Within r2SCAN meta-GGA, Ba3SrGe2O8 in P-3m1 is found to have an average volume of barium atoms by Bader partitioning of 25.0 Å3, an average volume of strontium atoms by Bader partitioning of 15.1 Å3, an average volume of germanium atoms by Bader partitioning of 7.9 Å3 and an average volume of oxygen atoms by Bader partitioning of 16.4 Å3.
La3AgSiS7 in No. 173 was studied in r2SCAN meta-GGA, where its average volume of silver atoms by Bader partitioning equals 17.8 Å3, its average volume of lanthanum atoms by Bader partitioning equals 20.9 Å3, its average volume of silicon atoms by Bader partitioning equals 5.5 Å3 and its average volume of sulfur atoms by Bader partitioning equals 27.4 Å3.
RbTl(CO3)2 in C2/c was studied in r2SCAN meta-GGA, where its average volume of rubidium atoms by Bader partitioning equals 24.4 Å3, its average volume of thallium atoms by Bader partitioning equals 15.9 Å3, its average volume of carbon atoms by Bader partitioning equals 3.3 Å3 and its average volume of oxygen atoms by Bader partitioning equals 15.3 Å3.
Y3As2P in No. 164 was studied in r2SCAN meta-GGA, where its average volume of yttrium atoms by Bader partitioning equals 15.4 Å3, its average volume of arsenic atoms by Bader partitioning equals 33.4 Å3 and its average volume of phosphorus atoms by Bader partitioning equals 31.7 Å3.
Within r2SCAN+U, Na3CeI6 in No. 5 is found to have an average volume of sodium atoms by Bader partitioning of 10.5 Å3, an average volume of cerium atoms by Bader partitioning of 22.4 Å3 and an average volume of iodine atoms by Bader partitioning of 57.2 Å3.
MnNi4Zn in No. 12 was studied in r2SCAN meta-GGA, where its average volume of manganese atoms by Bader partitioning equals 10.4 Å3, its average volume of nickel atoms by Bader partitioning equals 11.7 Å3 and its average volume of zinc atoms by Bader partitioning equals 11.0 Å3.
TiTcFeSb in F-43m was studied in r2SCAN meta-GGA, where its average volume of titanium atoms by Bader partitioning equals 9.5 Å3, its average volume of technetium atoms by Bader partitioning equals 17.6 Å3, its average volume of iron atoms by Bader partitioning equals 13.2 Å3 and its average volume of antimony atoms by Bader partitioning equals 17.9 Å3.
Sr2LaF7 in R3m was studied in r2SCAN meta-GGA, where its average volume of strontium atoms by Bader partitioning equals 16.6 Å3, its average volume of lanthanum atoms by Bader partitioning equals 17.3 Å3 and its average volume of fluorine atoms by Bader partitioning equals 14.3 Å3.
Within r2SCAN+rVV10, K5V2S6 in C2/c is found to have an average volume of potassium atoms by Bader partitioning of 22.5 Å3, an average volume of vanadium atoms by Bader partitioning of 10.8 Å3 and an average volume of sulfur atoms by Bader partitioning of 38.5 Å3.
Rb4FeSe4 in No. 137 was studied in r2SCAN+rVV10, where its average volume of rubidium atoms by Bader partitioning equals 30.4 Å3, its average volume of iron atoms by Bader partitioning equals 12.2 Å3 and its average volume of selenium atoms by Bader partitioning equals 44.9 Å3.
Within r2SCAN meta-GGA, Mg3Cu2Ga3 in No. 63 is found to have an average volume of magnesium atoms by Bader partitioning of 6.7 Å3, an average volume of copper atoms by Bader partitioning of 20.8 Å3 and an average volume of gallium atoms by Bader partitioning of 24.7 Å3.
Within r2SCAN meta-GGA, HfTiAs in No. 62 is found to have an average volume of hafnium atoms by Bader partitioning of 16.5 Å3, an average volume of titanium atoms by Bader partitioning of 12.5 Å3 and an average volume of arsenic atoms by Bader partitioning of 22.9 Å3.
Within r2SCAN meta-GGA, BiCuOSe in No. 129 is found to have an average volume of bismuth atoms by Bader partitioning of 18.9 Å3, an average volume of copper atoms by Bader partitioning of 13.2 Å3, an average volume of oxygen atoms by Bader partitioning of 12.3 Å3 and an average volume of selenium atoms by Bader partitioning of 24.9 Å3.
CaFe2Al2B in P4/mmm was studied in r2SCAN meta-GGA, where its average volume of calcium atoms by Bader partitioning equals 13.4 Å3, its average volume of iron atoms by Bader partitioning equals 17.7 Å3, its average volume of aluminum atoms by Bader partitioning equals 15.1 Å3 and its average volume of boron atoms by Bader partitioning equals 11.6 Å3.
TiTaAu in No. 129 was studied in r2SCAN meta-GGA, where its average volume of titanium atoms by Bader partitioning equals 10.8 Å3, its average volume of tantalum atoms by Bader partitioning equals 19.8 Å3 and its average volume of gold atoms by Bader partitioning equals 21.1 Å3.
Mg3Zn2 in P42/mnm was studied in r2SCAN meta-GGA, where its average volume of magnesium atoms by Bader partitioning equals 8.6 Å3 and its average volume of zinc atoms by Bader partitioning equals 33.8 Å3.
Within r2SCAN meta-GGA, CrMnInC in No. 164 is found to have an average volume of chromium atoms by Bader partitioning of 10.4 Å3, an average volume of manganese atoms by Bader partitioning of 10.7 Å3, an average volume of indium atoms by Bader partitioning of 21.7 Å3 and an average volume of carbon atoms by Bader partitioning of 10.7 Å3.
ZrNbAs in Pnma was studied in r2SCAN meta-GGA, where its average volume of zirconium atoms by Bader partitioning equals 15.5 Å3, its average volume of niobium atoms by Bader partitioning equals 17.7 Å3 and its average volume of arsenic atoms by Bader partitioning equals 21.6 Å3.
Within r2SCAN+U+rVV10, Mn3Ga2Cl8 in C2/m is found to have an average volume of manganese atoms by Bader partitioning of 11.3 Å3, an average volume of gallium atoms by Bader partitioning of 25.6 Å3 and an average volume of chlorine atoms by Bader partitioning of 30.0 Å3.
Cs4UO5 in No. 87 was studied in r2SCAN meta-GGA, where its average volume of cesium atoms by Bader partitioning equals 34.5 Å3, its average volume of uranium atoms by Bader partitioning equals 15.6 Å3 and its average volume of oxygen atoms by Bader partitioning equals 16.7 Å3.
La2Pt3ZnGe4 in No. 115 was studied in r2SCAN meta-GGA, where its average volume of lanthanum atoms by Bader partitioning equals 21.3 Å3, its average volume of platinum atoms by Bader partitioning equals 23.4 Å3, its average volume of zinc atoms by Bader partitioning equals 14.9 Å3 and its average volume of germanium atoms by Bader partitioning equals 16.8 Å3.
Sr10Si6F in No. 121 was studied in r2SCAN meta-GGA, where its average volume of strontium atoms by Bader partitioning equals 22.3 Å3, its average volume of silicon atoms by Bader partitioning equals 45.4 Å3 and its average volume of fluorine atoms by Bader partitioning equals 15.9 Å3.
C38H20F12N4O4Pd2 in No. 2 was studied in r2SCAN+rVV10, where its average volume of nitrogen atoms by Bader partitioning equals 12.1 Å3, its average volume of hydrogen atoms by Bader partitioning equals 6.3 Å3, its average volume of palladium atoms by Bader partitioning equals 18.0 Å3, its average volume of carbon atoms by Bader partitioning equals 9.3 Å3, its average volume of oxygen atoms by Bader partitioning equals 14.3 Å3 and its average volume of fluorine atoms by Bader partitioning equals 15.3 Å3.
Within r2SCAN meta-GGA, Ca2MgPd4Si3 in No. 115 is found to have an average volume of calcium atoms by Bader partitioning of 13.5 Å3, an average volume of magnesium atoms by Bader partitioning of 6.1 Å3, an average volume of palladium atoms by Bader partitioning of 23.7 Å3 and an average volume of silicon atoms by Bader partitioning of 17.6 Å3.
Within r2SCAN+U, K2NiF4-type K2MnF4 is found to have an average volume of potassium atoms by Bader partitioning of 19.8 Å3, an average volume of manganese atoms by Bader partitioning of 9.4 Å3 and an average volume of fluorine atoms by Bader partitioning of 16.2 Å3.
Within r2SCAN meta-GGA, Sc3IrSi3 in C2/m is found to have an average volume of scandium atoms by Bader partitioning of 11.5 Å3, an average volume of iridium atoms by Bader partitioning of 24.2 Å3 and an average volume of silicon atoms by Bader partitioning of 21.0 Å3.
Within r2SCAN meta-GGA, Sc2RuGeSi in No. 12 is found to have an average volume of scandium atoms by Bader partitioning of 11.6 Å3, an average volume of ruthenium atoms by Bader partitioning of 22.0 Å3, an average volume of germanium atoms by Bader partitioning of 26.7 Å3 and an average volume of silicon atoms by Bader partitioning of 15.5 Å3.
Within r2SCAN meta-GGA, AgPdInF6 in No. 102 is found to have an average volume of silver atoms by Bader partitioning of 19.3 Å3, an average volume of palladium atoms by Bader partitioning of 15.5 Å3, an average volume of indium atoms by Bader partitioning of 11.5 Å3 and an average volume of fluorine atoms by Bader partitioning of 14.9 Å3.
YPt2Al3 in No. 12 was studied in r2SCAN meta-GGA, where its average volume of yttrium atoms by Bader partitioning equals 15.6 Å3, its average volume of platinum atoms by Bader partitioning equals 34.5 Å3 and its average volume of aluminum atoms by Bader partitioning equals 7.7 Å3.
CoBr2·6H2O in C2/m was studied in r2SCAN+U+rVV10, where its average volume of cobalt atoms by Bader partitioning equals 9.9 Å3, its average volume of oxygen atoms by Bader partitioning equals 17.3 Å3, its average volume of hydrogen atoms by Bader partitioning equals 2.0 Å3 and its average volume of bromine atoms by Bader partitioning equals 35.9 Å3.
Within r2SCAN meta-GGA, CoPtP in No. 129 is found to have an average volume of cobalt atoms by Bader partitioning of 9.4 Å3, an average volume of platinum atoms by Bader partitioning of 16.4 Å3 and an average volume of phosphorus atoms by Bader partitioning of 11.8 Å3.
Within r2SCAN meta-GGA, Ca2InS4 in No. 2 is found to have an average volume of calcium atoms by Bader partitioning of 13.6 Å3, an average volume of indium atoms by Bader partitioning of 17.4 Å3 and an average volume of sulfur atoms by Bader partitioning of 30.2 Å3.